LAK on r2SCAN geometries predicts that an In atom (bonded to 4 O; 3.66 Å from the defect) at an O vacancy with one H 2.5 Å away (charge -1; as H on metal; the missing O was bonded to 1 In and 3 Zn; the metals nearest to the vacant site are In at 1.6 Å, Zn at 1.8 Å, Zn at 1.8 Å, Zn at 2.1 Å and In at 3.4 Å) in amorphous indium-zinc oxide (1:2 In:Zn) (remark: such values missed their lab check, which had only other elements; a learned potential made the glass; it may ionize in a larger cell; metals trap two of the electrons, and in HSE06 such forms are almost never as stable as charge +1) has a quadrupole coupling C_Q of ¹¹⁵In of -257 MHz.
LAK on r2SCAN geometries predicts that an In atom (bonded to 6 O; 3.62 Å from the defect) at interstitial H (charge -1; as H on metal; nearest metals In at 1.7 Å, Zn at 1.8 Å, In at 2.1 Å, In at 3.3 Å and In at 3.4 Å) in amorphous indium-zinc oxide (2:1 In:Zn) (remark: such values missed their lab check, which had only other elements; a learned potential made the glass; usually not the lowest form at this charge; the sign means little, as η is near 1) has a quadrupole coupling C_Q of ¹¹⁵In of 222 MHz.
LAK on r2SCAN geometries gives an In atom (bonded to 6 O; 2.81 Å from the defect) at interstitial H (charge +1; as a hydroxyl; nearest metals Ga at 2.5 Å, In at 2.6 Å, Ga at 2.6 Å, In at 2.7 Å and In at 2.8 Å) in a-In–Ga–Zn–O with cation ratio In:Ga:Zn = 3:2:1 (remark: such values missed their lab check, which had only other elements; a learned potential made the glass; the sign means little, as η is near 1) a quadrupole coupling C_Q of ¹¹⁵In of 193 MHz.
HSE06 on r2SCAN geometries gives an In atom (bonded to 5 O; to 4 O without the defect; 3.87 Å from the defect) at an O vacancy (charge +2; the missing O was bonded to 1 In and 2 Ga; nearest metals Ga at 1.9 Å, Ga at 2.3 Å, In at 2.5 Å, In at 3.0 Å and Ga at 3.2 Å) in a-In–Ga–Zn–O with cation ratio In:Ga:Zn = 2:3:1 (remark: such values missed their lab check, which had only other elements; a learned potential made the glass) a quadrupole coupling C_Q of ¹¹⁵In of -196 MHz.
HSE06 on r2SCAN geometries predicts that an In atom (bonded to 6 O; 2.58 Å from the defect) at interstitial H (charge +1; as a hydroxyl; nearest metals Zn at 2.3 Å, Zn at 2.5 Å, Zn at 2.5 Å, Zn at 2.5 Å and In at 2.6 Å) in amorphous In-Zn oxide (In:Zn = 1:3) (remark: such values missed their lab check, which had only other elements; a learned potential made the glass) has a quadrupole coupling C_Q of ¹¹⁵In of 165 MHz.
HSE06 on r2SCAN geometries predicts that an In atom (bonded to 5 O; 3.61 Å from the defect) at an O vacancy holding one H (charge -1; as H on metal; the missing O was bonded to 1 In, 1 Ga and 1 Zn; nearest metals Ga at 1.5 Å, In at 1.8 Å, Zn at 2.1 Å, In at 3.6 Å and In at 3.6 Å) in a-In–Ga–Zn–O with cation ratio In:Ga:Zn = 2:1:1 (remark: such values missed their lab check, which had only other elements; a learned potential made the glass; it may ionize in a larger cell; metals trap two of the electrons, and in HSE06 such forms are almost never as stable as charge +1) has a quadrupole coupling C_Q of ¹¹⁵In of 322 MHz.
r²SCAN gives an In atom (bonded to 5 O; 3.79 Å from the defect) at interstitial H (charge -1; as a hydroxyl; nearest metals Zn at 2.4 Å, Zn at 2.6 Å, Zn at 2.7 Å, Zn at 2.9 Å and Zn at 3.0 Å) in amorphous indium-zinc oxide (1:5 In:Zn) (remark: such values missed their lab check, which had only other elements; a learned potential made the glass; it may ionize in a larger cell; metals trap two of the electrons, and in HSE06 such forms are almost never as stable as charge +1) a quadrupole coupling C_Q of ¹¹⁵In of 254 MHz and a field-gradient asymmetry η of 0.52.
r²SCAN gives an In atom (bonded to 5 O at 2.04 to 2.20 Å) in In$_{2}$O$_{3}$ in the amorphous phase (sample 7, generated by quenching, no defect introduced) (remark: such values missed their lab check, which had only other elements; a learned potential made the glass) a quadrupole coupling C_Q of ¹¹⁵In of 109 MHz and a field-gradient asymmetry η of 0.78.
LAK on r2SCAN geometries gives an In atom (bonded to 4 O; 3.29 Å from the defect) at interstitial H (charge -1; as H on metal; nearest metals Zn at 1.9 Å, In at 1.9 Å, Zn at 2.2 Å, Zn at 2.5 Å and Zn at 3.2 Å) in amorphous In-Ga-Zn oxide (In:Ga:Zn = 1:1:4) (remark: such values missed their lab check, which had only other elements; a learned potential made the glass; usually not the lowest form at this charge; includes a lasting rearrangement of the glass; the sign means little, as η is near 1) a quadrupole coupling C_Q of ¹¹⁵In of 78 MHz.
LAK on r2SCAN geometries gives an In atom (neighbours O at 2.03, 2.05, 2.07 and 2.07 Å; nearest metal Zn at 3.27 Å; 2.26 Å from the defect) at an O vacancy (charge +2; the missing O was bonded to 2 In, 1 Ga and 1 Zn; nearest metals Ga at 2.1 Å, In at 2.3 Å, Zn at 2.6 Å, In at 3.1 Å and Zn at 3.3 Å) in a-In–Ga–Zn–O with cation ratio In:Ga:Zn = 1:2:1 (remark: such values missed their lab check, which had only other elements; a learned potential made the glass) a quadrupole coupling C_Q of ¹¹⁵In of -179 MHz and a field-gradient asymmetry η of 0.27.
HSE06 on r2SCAN geometries gives an In atom (bonded to 6 O; 3.89 Å from the defect) at an O vacancy holding one H (charge +1; as H on metal; the missing O was bonded to 4 In; nearest metals In at 2.2 Å, In at 2.2 Å, In at 2.4 Å, In at 2.6 Å and In at 3.6 Å) in amorphous indium-gallium oxide (2:1 In:Ga) (remark: such values missed their lab check, which had only other elements; a learned potential made the glass) a quadrupole coupling C_Q of ¹¹⁵In of -122 MHz.
r²SCAN predicts that an In atom (bonded to 5 O at 2.11 to 2.25 Å) in amorphous In-Ga-Zn oxide (In:Ga:Zn = 2:1:3) (defect-free, quenched sample 4) (remark: such values missed their lab check, which had only other elements; a learned potential made the glass) has a quadrupole coupling C_Q of ¹¹⁵In of 208 MHz and a field-gradient asymmetry η of 0.60.
LAK on r2SCAN geometries gives an In atom (neighbours O at 2.02, 2.05, 2.07 and 2.16 Å; nearest metal Zn at 2.84 Å; 2.59 Å from the defect) at an O vacancy (charge +2; the missing O was bonded to 3 In and 1 Zn; nearest metals In at 2.5 Å, In at 2.6 Å, Zn at 2.7 Å, In at 2.9 Å and In at 3.4 Å) in a-In–Ga–Zn–O with cation ratio In:Ga:Zn = 3:1:1 (remark: such values missed their lab check, which had only other elements; a learned potential made the glass; the sign means little, as η is near 1) a quadrupole coupling C_Q of ¹¹⁵In of -244 MHz and a field-gradient asymmetry η of 0.92.
r²SCAN predicts that an In atom (bonded to 5 O; to 6 O without the defect; 2.12 Å from the defect) at an O vacancy (charge 0; the missing O was bonded to 4 In; nearest metals In at 1.4 Å, In at 2.1 Å, In at 2.2 Å, In at 2.5 Å and In at 3.8 Å) in a-In–Ga–Zn–O with cation ratio In:Ga:Zn = 10:1:1 (remark: such values missed their lab check, which had only other elements; a learned potential made the glass; it may ionize in a larger cell; the sign means little, as η is near 1) has a quadrupole coupling C_Q of ¹¹⁵In of -148 MHz and a field-gradient asymmetry η of 0.94.
LAK on r2SCAN geometries gives an In atom (with a share of the trapped electrons; neighbours O at 2.09, 2.09, 2.20 and 2.47 Å; nearest metal Zn at 2.66 Å; 1.92 Å from the defect) at an O vacancy holding one H (charge -1; as H on metal; the missing O was bonded to 2 In and 2 Zn; nearest metals Zn at 1.8 Å, In at 1.9 Å, In at 1.9 Å, Zn at 2.5 Å and Zn at 3.1 Å) in amorphous In-Ga-Zn oxide (In:Ga:Zn = 5:1:6) (remark: such values missed their lab check, which had only other elements; a learned potential made the glass; the structure isn't a minimum in HSE06; metals trap two of the electrons, and in HSE06 such forms are almost never as stable as charge +1; the sign means little, as η is near 1) a quadrupole coupling C_Q of ¹¹⁵In of 239 MHz and a field-gradient asymmetry η of 0.92.
HSE06 on r2SCAN geometries predicts that an In atom (bonded to 6 O; to 5 O without the defect; 2.56 Å from the defect) at interstitial H (charge -1; as a hydroxyl; nearest metals In at 2.6 Å, In at 2.6 Å, In at 2.7 Å, In at 2.7 Å and In at 3.1 Å) in amorphous indium-gallium oxide (3:1 In:Ga) (remark: such values missed their lab check, which had only other elements; a learned potential made the glass; metals trap two of the electrons, and in HSE06 such forms are almost never as stable as charge +1; includes a lasting rearrangement of the glass) has a quadrupole coupling C_Q of ¹¹⁵In of 261 MHz.
r²SCAN predicts that an In atom (bonded to 5 O; to 6 O without the defect; 2.74 Å from the defect) at an O vacancy with one H 2.5 Å away (charge -1; as H on metal; the missing O was bonded to 4 In; the metals nearest to the vacant site are In at 1.9 Å, In at 2.0 Å, In at 2.5 Å, In at 2.7 Å and Ga at 3.6 Å) in low-density a-InGaZnO$_{4}$ (ρ = 5.53 g/cm³) (remark: such values missed their lab check, which had only other elements; a learned potential made the glass; metals trap two of the electrons, and in HSE06 such forms are almost never as stable as charge +1; includes a lasting rearrangement of the glass) has a quadrupole coupling C_Q of ¹¹⁵In of 223 MHz and a field-gradient asymmetry η of 0.58.
HSE06 on r2SCAN geometries predicts that an In atom (with a share of the trapped electrons; neighbours O at 2.12, 2.15 and 2.21 Å; nearest metal In at 2.99 Å; 1.71 Å from the defect) at an O vacancy with one H 4.0 Å away (charge -1; as H on metal; the missing O was bonded to 4 In; the metals nearest to the vacant site are In at 1.7 Å, In at 1.9 Å, In at 2.0 Å, Zn at 3.7 Å and Ga at 3.8 Å) in a-In–Ga–Zn–O with cation ratio In:Ga:Zn = 4:1:1 (remark: such values missed their lab check, which had only other elements; a learned potential made the glass; metals trap two of the electrons, and in HSE06 such forms are almost never as stable as charge +1) has a quadrupole coupling C_Q of ¹¹⁵In of -296 MHz and a field-gradient asymmetry η of 0.59.
r²SCAN gives an In atom (bonded to 5 O at 2.03 to 2.28 Å) in amorphous indium-gallium oxide (1:5 In:Ga) (sample 7, generated by quenching, no defect introduced) (remark: such values missed their lab check, which had only other elements; a learned potential made the glass; the sign means little, as η is near 1) a quadrupole coupling C_Q of ¹¹⁵In of -297 MHz and a field-gradient asymmetry η of 0.93.
LAK on r2SCAN geometries gives an In atom (neighbours O at 2.10, 2.15, 2.18, 2.24 and 2.62 Å; H at 1.82 Å; nearest metal In at 3.26 Å; 1.82 Å from the defect) at an O vacancy holding one H (charge -1; as H on metal; the missing O was bonded to 1 In and 3 Zn; nearest metals Zn at 2.2 Å, Zn at 2.2 Å, Zn at 2.2 Å, In at 2.3 Å and Zn at 2.7 Å) in amorphous indium-zinc oxide (1:1 In:Zn) (remark: such values missed their lab check, which had only other elements; a learned potential made the glass; it may ionize in a larger cell; metals trap two of the electrons, and in HSE06 such forms are almost never as stable as charge +1) a quadrupole coupling C_Q of ¹¹⁵In of -164 MHz and a field-gradient asymmetry η of 0.66.
LAK on r2SCAN geometries predicts that an In atom (neighbours O at 2.06, 2.11, 2.13 and 2.17 Å; H at 1.89 Å; nearest metal Zn at 2.99 Å; 1.89 Å from the defect) at an O vacancy holding one H (charge +1; as H on metal; the missing O was bonded to 3 In and 1 Zn; nearest metals In at 2.1 Å, In at 2.2 Å, In at 2.6 Å, Zn at 3.3 Å and In at 3.4 Å) in amorphous indium-zinc oxide (5:1 In:Zn) (remark: such values missed their lab check, which had only other elements; a learned potential made the glass) has a quadrupole coupling C_Q of ¹¹⁵In of 237 MHz and a field-gradient asymmetry η of 0.38.
HSE06 on r2SCAN geometries predicts that an In atom (bonded to 5 O; to 6 O without the defect; 2.12 Å from the defect) at an O vacancy with one H 2.1 Å away (charge -1; as H on metal; the missing O was bonded to 3 In and 1 Zn; the metals nearest to the vacant site are Zn at 1.7 Å, In at 1.7 Å, In at 2.1 Å, In at 2.6 Å and Zn at 3.6 Å) in a-In–Ga–Zn–O with cation ratio In:Ga:Zn = 2:1:2 (remark: such values missed their lab check, which had only other elements; a learned potential made the glass; it may ionize in a larger cell; metals trap two of the electrons, and in HSE06 such forms are almost never as stable as charge +1) has a quadrupole coupling C_Q of ¹¹⁵In of 206 MHz.
HSE06 on r2SCAN geometries gives an In atom (bonded to 6 O; 3.01 Å from the defect) at interstitial H (charge -1; as a hydroxyl; nearest metals Ga at 2.5 Å, Zn at 2.7 Å, In at 2.7 Å, Ga at 3.0 Å and In at 3.0 Å) in a-In–Ga–Zn–O with cation ratio In:Ga:Zn = 1:4:1 (remark: such values missed their lab check, which had only other elements; a learned potential made the glass; it may ionize in a larger cell; metals trap two of the electrons, and in HSE06 such forms are almost never as stable as charge +1; includes a lasting rearrangement of the glass) a quadrupole coupling C_Q of ¹¹⁵In of 254 MHz.
HSE06 on r2SCAN geometries predicts that an In atom (bonded to 5 O; 2.50 Å from the defect) at interstitial H (charge -1; as a hydroxyl; nearest metals Ga at 2.3 Å, In at 2.5 Å, In at 2.5 Å, In at 2.8 Å and Ga at 3.1 Å) in amorphous indium-gallium oxide (1:2 In:Ga) (remark: such values missed their lab check, which had only other elements; a learned potential made the glass; metals trap two of the electrons, and in HSE06 such forms are almost never as stable as charge +1; includes a lasting rearrangement of the glass) has a quadrupole coupling C_Q of ¹¹⁵In of 222 MHz.